Computed values

When ordered Sc0.6Al0.4N (No. 166) (+0.75% uniaxial strain along [11-20]) is calculated with DFT (PBE), the calculated lowest direct band-gap energy E_dir is 1.529 eV.